CoCuNa4S4 [I222, #23] by r2SCAN => computed band gap 0.40 eV